Simulation summary

* Pb2HfTiO6 (Pmm2): PET-MAD-S 1.6 (machine-learned potential) lowest zone-centre optic mode frequency (negative when imaginary) -45.64 cm^-1
* K2HgTiTe4 (I-42m), biaxial ε_∥ = -1.5%, (001) plane: DFT-PBE lowest zone-centre optic mode frequency (negative when imaginary) 30.48 cm^-1
* rock-salt ZnO (Fm-3m), biaxial ε_∥ = +1%, (001) plane: rigid-ion Morse (force field) lowest zone-centre optic mode frequency (negative when imaginary) 292.5 cm^-1
* SbPN2Cl4 (Cm): PET-OMat-S+D3(BJ) (machine-learned potential) lowest zone-centre optic mode frequency (negative when imaginary) 34.96 cm^-1
* rock-salt BaSe, [111] axis strained uniaxially by +1.2%: DFT-PBEsol lowest zone-centre optic mode frequency (negative when imaginary) 105.3 cm^-1, direction-averaged optical dielectric constant 5.481, static refractive index n(0) averaged over directions 2.341, birefringence (n_e − n_o) 0.007 [observed: unstrained BaSe (B1, Fm-3m): refractive index 2.268 (at 589 nm); unstrained BaSe (rock-salt, Fm-3m): electronic permittivity 4.97]
* BaCaGa4 (Pmmm): MACE-MPA-0 (machine-learned potential) lowest zone-centre optic mode frequency (negative when imaginary) 65.08 cm^-1
* Al2PAs (R3m), +1% biaxial strain in the (0001) plane: DFT-PBEsol lowest zone-centre optic mode frequency (negative when imaginary) 86.34 cm^-1, direction-averaged optical dielectric constant 8.963
* marcasite-type RuP2 (Pnnm), biaxial ε_∥ = +1.5%, (100) plane: CHGNet 0.3.0 (machine-learned potential) (remark: doubtful: it relaxed to a cell whose proportions differ from the given one's by over 8%) lowest zone-centre optic mode frequency (negative when imaginary) -108.3 cm^-1
* In4PAs2Sb (Pm): DFT-PBE lowest zone-centre optic mode frequency (negative when imaginary) 34.37 cm^-1
* In3Sn (Cm): MACE-MPA-0 (machine-learned potential) (remark: doubtful: it relaxed to a cell whose proportions differ from the given one's by over 8%) lowest zone-centre optic mode frequency (negative when imaginary) 45.02 cm^-1
* RuNiAl3 (I4mm): SevenNet-l3i5 (machine-learned potential) lowest zone-centre optic mode frequency (negative when imaginary) 104.4 cm^-1
* VSi (Cmmm): MACE-MPA-0 (machine-learned potential) lowest zone-centre optic mode frequency (negative when imaginary) 20.06 cm^-1
* CaCd2P2 (P-3m1): DFT-r2SCAN lowest zone-centre optic mode frequency (negative when imaginary) 77.22 cm^-1
* Mg3SeTe2 (Imm2), biaxial ε_∥ = +2.25%, (010) plane: DFT-PBEsol lowest zone-centre optic mode frequency (negative when imaginary) 50.41 cm^-1
* Sn3Si3CGe5 (P3m1): PET-OMat-S (machine-learned potential) lowest zone-centre optic mode frequency (negative when imaginary) 33.45 cm^-1
* TaNiGeSi (Pmn2_1): PET-OMat-S (machine-learned potential) lowest zone-centre optic mode frequency (negative when imaginary) 31.83 cm^-1